Crystal & Method & Remark & Result \\
\hline
Fm-3m ThN(100) on P4/nmm LaCuOS(001) & r²SCAN+rVV10 with HSE06 band edges & this method failed a lab check: a barrier's change between two metals on one substrate & Schottky barrier height for electrons 0.672 eV; Schottky barrier height for holes 2.18 eV \\
Ag(100)/Cu$_{3}$NbS$_{4}$(100) contact, coincidence cell 4 & r²SCAN+rVV10 with HSE06 band edges & this method failed a lab check: a barrier's change between two metals on one substrate & Schottky barrier height for electrons 0.621 eV; Schottky barrier height for holes 1.96 eV \\
Sb(0001)/BaF$_{2}$(111) contact & r²SCAN+rVV10 with HSE06 band edges & this method failed a lab check: a barrier's change between two metals on one substrate & Schottky barrier height for electrons 3.95 eV; Schottky barrier height for holes 4.88 eV \\
Ag(110)/LiC(112) contact, coincidence cell 4 & r²SCAN+rVV10 with HSE06 band edges & this method failed a lab check: a barrier's change between two metals on one substrate & Schottky barrier height for electrons 0.801 eV; Schottky barrier height for holes 3.84 eV \\
PtSi(101)/TiS$_{2}$(0001) contact & r²SCAN+rVV10 with HSE06 band edges & this method failed a lab check: a barrier's change between two metals on one substrate & Schottky barrier height for electrons 0.235 eV; Schottky barrier height for holes 0.379 eV \\
TiSi–BAs(001) interface & r²SCAN with HSE06 band edges & this method failed a lab check: a barrier's change between two contacts on one III–V crystal; this method failed a lab check: a barrier's change between two nitrides or other such compounds on Si or Ge & Schottky barrier height for electrons 0.943 eV; Schottky barrier height for holes 0.818 eV \\
P63/mmc Ru(10-10) on P63mc MgTe(10-10) & r²SCAN+rVV10 with HSE06 band edges & this method failed a lab check: a barrier's change between two metals on one substrate & Schottky barrier height for electrons 1.82 eV; Schottky barrier height for holes 1.30 eV \\
Yb$_{3}$Si$_{5}$–GaAs(001) interface & r²SCAN with HSE06 band edges & this method failed a lab check: a barrier's change between two contacts on one III–V crystal; this method failed a lab check: a barrier's change between two nitrides or other such compounds on Si or Ge & Schottky barrier height for electrons 0.206 eV; Schottky barrier height for holes 1.02 eV \\
LaBi(100)/CdTe(100) contact & r²SCAN+rVV10 with HSE06 band edges & this method failed a lab check: a barrier's change between two metals on one substrate & Schottky barrier height for electrons 0.513 eV; Schottky barrier height for holes 0.778 eV \\
Gd$_{5}$Si$_{3}$–Ge(001) interface & r²SCAN with HSE06 band edges & 4f levels left out & Schottky barrier height for electrons 0.245 eV; Schottky barrier height for holes 0.408 eV \\
Ag(110)/Ca$_{4}$P$_{2}$O(110) contact, coincidence cell 3 & r²SCAN+rVV10 with HSE06 band edges & this method failed a lab check: a barrier's change between two metals on one substrate & Schottky barrier height for electrons 1.06 eV; Schottky barrier height for holes 0.978 eV \\
monolayer HfS2 on Co(0001) & r²SCAN+rVV10 with HSE06 band edges & this method failed a lab check: a barrier's change between two contacts, against spectra & Schottky barrier height for electrons 0.310 eV; Schottky barrier height for holes 1.74 eV \\
Hf(0001)/orthorhombic perovskite-type SrHfO$_{3}$(001) stack & r²SCAN+rVV10 with HSE06 band edges & - & Schottky barrier height for electrons 1.05 eV \\
NbRu(111)/PbClF(001) contact, coincidence cell 2 & r²SCAN+rVV10 with HSE06 band edges & this method failed a lab check: a barrier's change between two metals on one substrate & Schottky barrier height for electrons 0.674 eV; Schottky barrier height for holes 3.61 eV \\
In(101)/rhombohedral oxyfluoride-type YOF(0001) stack & r²SCAN+rVV10 with HSE06 band edges & - & Schottky barrier height for electrons 2.77 eV \\
bcc W(100)/CaSe(100) contact & r²SCAN+rVV10 with HSE06 band edges & this method failed a lab check: a barrier's change between two metals on one substrate & Schottky barrier height for electrons 0.389 eV; Schottky barrier height for holes 2.46 eV \\